Computed values

HSEsol predicts that tetragonal Cs₂NaRhCl₄ (P4/mmm, tetragonal) has a mean atomic volume of 30 A^3/atom.
rev-vdW-DF2 gives monoclinic Co₂ZnGa₄Ge (Pm, monoclinic) a mean atomic volume of 16 A^3/atom.